Simulation summary

r2SCAN predicts that cubic CsRbKIrBr<sub>6</sub> in F-43m, no. 216 (remark: doubtful: the cell and its end members may not have kept one structure) has an energy of mixing from Cs2KIrBr6 and Rb2KIrBr6 in the Fm-3m structure of 0.378 meV/atom.